DFT results

crystal & space group & theory & highest phonon frequency [cm-1] & mean phonon frequency [cm-1] & Debye temperature of the mean phonon frequency [K] & widest phonon gap [cm-1] & zero point energy [meV/atom] & isochoric specific heat at 298 K [J/(g K)] \\
\hline
trigonal MnO$_{5}$Zn$_{4}$ & P3m1 & r²SCAN+U & 564 & 313 & 601 & 108 & 58.3 & 0.506 \\